Simulation summary

Within HISS, P incorporated on the N sublattice (P_N) in AlN (total magnetic moment 1 μB for q = +3 and 0 μB for q = +2) (remark: the same atoms are lower as another defect) is found to have a generalised configuration coordinate offset ΔQ between the +3 and +2 charge states of 1.42 amu^½ Å and a ΔR_max between charge states +3 and +2 of 0.15 Å.